{"compound": "stibnite (antimony trisulfide)", "system": "Cd at the Sb position (CdSb), 4c Wyckoff site, 6 S neighbors, mean distance 2.84 Å", "method": "r²SCAN+rVV10 with HSE06 band edges", "remark": "this method missed its lab check", "(-1/+1) transition level above the valence band [eV]": 0.47, "(-1/+1) transition level below the conduction band [eV]": 1.35}
{"compound": "NbP", "space_group": "I41md", "system": "free-standing 0.66 nm thick (112) film, 6 atomic layers, unlike faces with the top one Nb-terminated, with 3.4 F atoms/nm² adsorbed in an ordered layer on the top face, 300 K, current along [1-10]", "method": "PBEsol on rescaled r²SCAN geometries", "remark": "not checked against measurements; functionals differ widely on its moments", "ballistic conductance per unit width for a Fermi level shift of -0.2 eV [G₀/nm]": 1.54, "ballistic conductance per unit width for a Fermi level shift of -0.1 eV [G₀/nm]": 2.14, "ballistic conductance per unit width for a Fermi level shift of +0.1 eV [G₀/nm]": 3.88, "ballistic conductance per unit width for a Fermi level shift of +0.2 eV [G₀/nm]": 3.41}
{"compound": "monoclinic zirconia", "system": "Ge–Si complex (GeZr–SiZr), charge -1, spin 1/2, about C1 symmetry, nucleus: Si with 4 O at 1.65 to 1.71 Å, part of the defect, 3.95 Å from the atom with the most spin", "method": "DD-PBE0 on HSE06 geometries", "remark": "this charge is never the stable one; the isotropic part lacks core polarization", "²⁹Si isotropic hf coupling (Axx + Ayy + Azz)/3 [MHz]": -2.87, "²⁹Si anisotropic HFCC A_aniso (A∥ = A_iso + 2A_aniso) [MHz]": 0.23}
{"compound": "hydroxylated (101) face of α-cristobalite SiO2 with 4.9 OH nm⁻² present as single silanols", "system": "band of the O-H stretch of OH bonded to Hf and Ta (one mode per cell) at the reacting site after the step Ta-O-H* + HfCl4 → Ta-O-HfCl3* + HCl (earlier: TaCl5 binds at O-H and loses Cl as HCl, then H2O replaces the grafted group's Cl with OH, releasing HCl (four times)), 1.6 nm² per periodic cell", "method": "DFT-PBEsol", "remark": "not checked against measurements; the product may have lower forms", "infrared band strength per cell for out-of-plane polarisation [km/mol]": 10}
{"compound": "non-crystalline In–Ga–Zn oxide with [In]:[Ga]:[Zn] = 5:1:3", "system": "Zn atom (neighbours O at 1.90, 2.00 and 2.05 Å; H at 1.62 Å; nearest metal In at 2.75 Å; 1.62 Å from the defect) at an O vacancy holding one H (charge -1; as H on metal; the missing O was bonded to 3 In and 1 Zn; nearest metals In at 2.0 Å, In at 2.0 Å, Zn at 2.3 Å, In at 2.5 Å and In at 3.7 Å)", "method": "DFT-r2SCAN", "remark": "not checked against measurements; a learned potential made the glass; it may ionize in a larger cell; metals trap two of the electrons, and in HSE06 such forms are almost never as stable as charge +1; without the cell's charged background, about 0.2 eV higher per unit of positive charge; with the core hole its sign may differ", "Zn 1s BE shift (initial state only) vs. mean Zn BE of the defect-free film [eV]": -0.01, "initial-state contribution to the Zn 1s binding energy shift, referenced to the same atom with no defect present [eV]": 0.20}
{"compound": "bilayer of a-HfO2 on top of a-InGaZn4O7", "system": "O atom (bonded to 1 Ga at 1.89 Å, 2 Zn at 2.00 to 2.02 Å and 1 Hf at 2.32 Å; 2.8 Å from the defect's centre; 0.6 Å into the amorphous InGaZn4O7 from the interface) at an O vacancy with 2 N in place of 2 O beside it (charge 0; 1.1 Å into the amorphous InGaZn4O7 from the interface) in a stack", "method": "HSE06 ΔSCF", "remark": "atoms' shifts narrowly missed their lab check; one small model of the interface; includes a wider rearrangement of the stack", "O 1s binding energy shift with respect to the same atom without the defect [eV]": -0.88}
{"compound": "clean (110) surface of GaAs", "system": "C atom (bonded to 3 H and Al; C-Al 1.97 Å) of intact adsorbed AlMe2Cl, adsorbed at a surface density of 0.74 × 10¹⁴ per cm²", "method": "HSE06 ΔSCF on r²SCAN+rVV10 geometries", "remark": "its lab check passed, but had no case like this", "C 1s binding energy (referenced to the vacuum level of the adsorbate-free surface, calibrated to one measured line) [eV]": 288.18}
{"compound": "cubic ordered Mg0.75Cd0.25Te", "space_group": "P-43m", "system": "Re at the Cd position (ReCd), ordered phase of the alloy, optimal growth conditions for incorporation, chemical potentials of 0 eV (Re) and -0.78 eV (Cd) relative to their elemental references", "method": "r²SCAN+rVV10 with HSE06 band edges", "remark": "the defect may not keep this charge in a larger cell; an unsure finite-size correction; not checked against measurements", "defect formation energy at the valence band maximum (q = +4) [eV]": 3.12}
{"compound": "cubic yttrium oxide", "system": "Ni at the Y position (NiY), charge 0, spin 1/2, on the Y site with 6 O at a mean 2.28 Å, about Ci symmetry, nucleus: O with 1 Ni at 2.00 Å and 3 Y at 2.32 to 2.37 Å, 2.0 Å from the atom with the most spin, mean of 2 alike", "method": "DD-PBE0 on HSE06 geometries", "¹⁷O Fermi contact term [MHz]": -2.29, "¹⁷O anisotropic HFCC A_aniso (A∥ = A_iso + 2A_aniso) [MHz]": 9.34, "¹⁷O quadrupole coupling constant [MHz]": -6.11, "site spin magnetisation (Voronoi-cell integration) [electrons]": -0.068}
{"compound": "bcc Mo Σ57 (871)[-111] symmetric tilt grain boundary", "method": "DFT-r2SCAN", "remark": "not checked against measurements", "separation energy per unit area with respect to the crystal's relaxed free surfaces [J m-2]": 4.71, "work of cohesion of the perfect crystal across the grain-boundary planes [J m-2]": 6.28}
{"compound": "amorphous GeS2", "system": "reaction Ge-S + H2 → Ge-H + H-S of one molecule with one Ge-S bond, at one 2.22 Å bond picked as typical, with the attacked Ge bonded to 4 S, and the leaving S to 2 Ge at an angle of 106° to the bond", "method": "r²SCAN+rVV10", "remark": "barely checked against measurements; a learned potential made the glass; probably about 0.2 eV too low, to judge by coupled cluster on molecules", "transition-state energy relative to the gas-phase molecule and pristine glass [eV]": 1.98, "activation barrier ΔE‡ referenced to the molecule's most stable precursor state at the bond [eV]": 2.06}
{"compound": "ZnO(10-10) (wurtzite, clean surface)", "system": "surface Zn atom (bonded to 3 O, and to F of the adsorbate; 0.1 Å above the adsorbate-free surface's top heavy atom; one of 2 alike) beside the adsorbed product of the step WF6 → WF5* + F*, adsorbed at a surface density of 0.75 × 10¹⁴ per cm²", "method": "PBEsol ΔSCF on r²SCAN+rVV10 geometries", "remark": "its lab check passed, but had no case like this; the product may have lower forms", "Zn 2p3/2 binding energy shift relative to the substrate peak [eV]": 0.71}
{"compound": "amorphous In-Ga-Zn oxide (In:Ga:Zn = 1:1:2)", "system": "O atom (bonded to 1 Ga and 3 Zn at 1.90 to 2.07 Å), defect-free, quenched sample 8", "method": "DFT-r2SCAN", "remark": "such values missed their lab check; a learned potential made the glass; the sign means little, as η is near 1", "¹⁷O C_Q [MHz]": -3.43, "EFG tensor asymmetry": 0.99}
{"compound": "reaction CoCp(CO)2* → Co(cyclo[CCHCHCHCH])(CO)2* + H* on Si-terminated CoSi2(111) precovered with 2.7 N(CH3)2 per nm²", "system": "slab cell with a surface area of 1.49 nm²", "method": "harmonic transition-state theory on RPBE//rev-vdW-DF2", "remark": "may be too fast, as any rise to the separated fragments isn't counted", "base-10 logarithm of the reaction probability per incident gas molecule at 300 °C, if not blocked by the layer": -22.6}
{"compound": "parallel bilayer of H-WTe2 on ZrS2 with its upper layer shifted 1/6 of the cell's long diagonal from AbC CaC stacking", "system": "sites lettered from the bottom, anions in capitals, strained to a common lattice, AbC AbA is at 1/3", "method": "r²SCAN+rVV10", "remark": "not checked against measurements; rough, as the gap is nearly or fully closed", "energy relative to AbC AbA stacking [meV per unit cell]": 51.06, "vertical distance between the nearest atomic planes of adjacent layers [Å]": 3.588, "electrostatic potential step Δφ across the slab (vacuum above minus below) [mV]": 464.1}
{"compound": "amorphous In-Zn oxide (In:Zn = 1:5)", "system": "O atom (bonded to 4 Zn at 1.95 to 2.11 Å), defect-free, quenched sample 5", "method": "DFT-r2SCAN", "remark": "such values missed their lab check; a learned potential made the glass", "¹⁷O C_Q [MHz]": 3.42, "EFG tensor asymmetry": 0.89}
{"compound": "interstitial C near the interface of amorphous Al2O3 on amorphous InGaZn4O7", "system": "5.7 Å into the amorphous InGaZn4O7 from interface 2, bonded to 3 O at charge +4, bonded to 1 In + 2 O at charge +2, Fermi level at the VBM of amorphous InGaZn4O7, against graphite", "method": "HISS", "remark": "one site in one model; not checked against measurements", "formation energy, charge state +2 [eV]": -3.44}
{"compound": "non-crystalline In–Ga–Zn oxide with [In]:[Ga]:[Zn] = 1:4:1", "system": "O atom (bonded to 3 Ga and 1 Zn; 3.63 Å from the defect) at an O vacancy (charge +2; the missing O was bonded to 1 In and 3 Ga; nearest metals Ga at 2.1 Å, Ga at 2.2 Å, Ga at 2.3 Å, In at 2.5 Å and Ga at 3.1 Å)", "method": "HSE06 on r²SCAN geometries", "remark": "such values missed their lab check; a learned potential made the glass; includes a lasting rearrangement of the glass", "¹⁷O C_Q [MHz]": 3.77}
{"compound": "polar orthorhombic (Pca21) ZrO2 with Zn on 6.25% of the cation sites and Mo on 6.25% of the cation sites", "system": "stress-free, one quasi-random Zr28Zn2Mo2O64 cell, uniform polarization reversal with the polar and spacer layers swapping roles", "method": "DFT-PBEsol", "remark": "the same calculation in r2SCAN+rVV10 missed its lab check; real films switch at far lower fields", "homogeneous-switching coercive field from the path's steepest slope, forward [MV/cm]": 5.7, "backward intrinsic coercive field (maximum-slope estimate from the switching path) [MV/cm]": 6.0}
{"compound": "amorphous Ta2O5 sandwiched between TiN(001) electrodes", "system": "Ta atom (bonded to 5 O at 1.88 to 2.19 Å; 3.4 Å into the amorphous Ta2O5 from the electrode's outer plane) in a stack", "method": "PBEsol ΔSCF on r²SCAN geometries", "remark": "atoms' shifts narrowly missed their lab check; one small model of the interface; a final state screened by an electron from the metal, up to 1 eV under the poorly screened one; the oxide's binding energies are probably too high", "ΔBE (Ta 4f, Fermi-referenced solid minus vacuum-referenced TaF5 gas) [eV]": -9.95}
{"compound": "Nd-doped polar orthorhombic ZrO2 (Pca2₁) with Nd on 6.25% of cation sites and charge-compensating vacancies on 1.56% of O sites", "system": "(001) epitaxial film, biaxial strain of 0%, alloy modelled by one Zr30Nd2O63 SQS, spatially uniform switching where the spacer layers turn polar and the polar layers turn into spacers", "method": "DFT-r2SCAN", "remark": "the same calculation in r2SCAN+rVV10 missed its lab check; real films switch at far lower fields", "homogeneous-switching coercive field from the path's steepest slope, forward [MV/cm]": 7.9, "backward intrinsic coercive field (maximum-slope estimate from the switching path) [MV/cm]": 2.7}
{"compound": "monoclinic hafnium oxide", "system": "Ca–Ta complex (CaHf–TaHf), charge -2, spin 1/2, about C1 symmetry, nucleus: O with 1 Ta at 2.04 Å and 2 Hf at 2.06 to 2.12 Å, 2.04 Å from the atom with the most spin", "method": "PBEsol on HSE06 geometries", "¹⁷O Fermi contact term [MHz]": 3.14, "¹⁷O anisotropic HFCC A_aniso (A∥ = A_iso + 2A_aniso) [MHz]": -2.89, "site spin magnetisation (Voronoi-cell integration) [electrons]": 0.038}
{"compound": "amorphous ternary oxide containing indium and zinc in a mole ratio of 5 to 1", "system": "O atom (bonded to 3 In at 2.08 to 2.10 Å) (the lower in coupling of 2 such), no defects, quench #3", "method": "DFT-r2SCAN", "remark": "such values missed their lab check; a learned potential made the glass; the sign means little, as η is near 1", "¹⁷O C_Q [MHz]": -5.26, "EFG tensor asymmetry": 0.97}
{"compound": "Si36F8O68 model of FSG (SiOF) containing 7 atom % F", "system": "reaction Si-O + HBr → Si-Br + H-O of one molecule with one Si-O bond, reactant complex, one 1.63 Å Si–O bond chosen for a low-energy product, attacked Si bonded to 4 O, leaving O bonded to 2 Si at 128° to the reacting bond", "method": "r²SCAN+rVV10", "remark": "the glass is a bond-switching model", "Bader charge on Si at the site of attack [e]": 3.27, "net atomic charge of the leaving O from Bader analysis [e]": -1.62, "Bader charge on the Br atom of the molecule [e]": -0.13, "transferred-H Bader charge [e]": 0.16}
{"compound": "diamond cubic Si", "space_group": "Fd-3m", "system": "Pt on Si's site next to Se on Si's site, net spin 0 μB at charge +2 and 1 μB at charge +1", "method": "DFT-r2SCAN", "remark": "from an extrapolated curve; such barriers missed their lab check, and real ones can be far lower", "classical electron-capture energy barrier from the crossing of the configuration-coordinate curves, initial charge +2 [eV]": 2.06}
{"compound": "amorphous ternary oxide containing indium and gallium in a mole ratio of 2 to 1", "system": "Ga atom (bonded to 5 O; 3.99 Å from the defect) at an O vacancy (charge 0; the missing O was bonded to 4 In; nearest metals In at 1.6 Å, In at 2.2 Å, In at 2.2 Å, In at 2.6 Å and In at 3.6 Å)", "method": "DFT-r2SCAN", "remark": "not checked against measurements; a learned potential made the glass; with the core hole its sign may differ", "Ga 1s BE shift (initial state only) vs. mean Ga BE of the defect-free film [eV]": -0.29, "initial-state contribution to the Ga 1s binding energy shift, referenced to the same atom with no defect present [eV]": -0.02}
{"compound": "HI adsorbed on Rh(111) already carrying 9.9 CO adsorbates per square nanometre", "system": "slab cell with a surface area of 1.01 nm²", "method": "optB88-vdW//rev-vdW-DF2", "remark": "the same calculation in rev-vdW-DF2 missed its lab check on clean surfaces; the layer rearranges into a higher form than its reference, and a lower one may exist", "adsorption energy (negative values indicate binding) [eV]": -0.44}
{"compound": "non-crystalline In–Ga–Zn oxide with [In]:[Ga]:[Zn] = 3:2:1", "system": "O atom (bonded to 2 In and 1 Ga; 2.35 Å from the defect) at interstitial H (charge -1; as a hydroxyl; nearest metals Ga at 2.4 Å, Ga at 2.5 Å, In at 2.6 Å, In at 2.9 Å and Ga at 3.3 Å)", "method": "HSE06 on r²SCAN geometries", "remark": "such values missed their lab check; a learned potential made the glass; metals trap two of the electrons, and in HSE06 such forms are almost never as stable as charge +1", "¹⁷O C_Q [MHz]": -4.68}
{"compound": "HfS2 (P-3m1) with 11.1% Ta substitution for Hf (1.7×10²¹ cm⁻³)", "system": "bulk van der Waals crystal, ordered neutral dopants, lattice fixed at undoped-host r2SCAN+rVV10 values, -3m site", "method": "r²SCAN+rVV10", "remark": "not checked against measurements", "average Ta nearest-neighbor distance [Å]": 2.489, "Ta displacement from the substitutional site [Å]": 0.00, "total magnetization per dopant atom [Bohr magnetons]": 0.84, "mean bond distance between the atom to be replaced and its first neighbours in the perfect host crystal [Å]": 2.539}
{"compound": "SiFI3 adsorbed on a Si-terminated ZrSi2(021) slab (axes c < a < b)", "method": "rev-vdW-DF2", "remark": "some starts fell apart, so it may be short-lived", "ΔZPE_ads [eV]": 0, "Bader net charge Q_ads [e]": -0.21, "ΔΦ_ads at an area of 0.92 nm² per adsorbate [eV]": 0.09, "ω_max of the adsorbate (harmonic) [cm^-1]": 832}
{"compound": "ZrC", "space_group": "Fm-3m", "system": "Ir migration by the vacancy mechanism, on C's site, paired with a vacancy of C", "method": "PBEsol on r²SCAN geometries", "remark": "the same calculation in r2SCAN missed its lab check", "Q at fixed vacancy concentration [eV]": 2.15}
{"compound": "ferroelectric Pca2_1 Hf0.5Zr0.5O2(001) film sandwiched between Mo(110) electrodes under short-circuit conditions", "system": "8-cation-layer ordered-alloy film, bcc-Mo electrodes strained to the film lattice, monodomain, sharp interfaces, P relative to cubic fluorite, topmost cation layer fully substituted with Y, 1/2 O vacancies at the top interface per cation in that layer, P pointing toward the top electrode", "method": "r²SCAN+rVV10", "remark": "not checked against measurements", "Δ(E_CBM − EF) at the top interface relative to the stoichiometric termination [eV]": -0.63}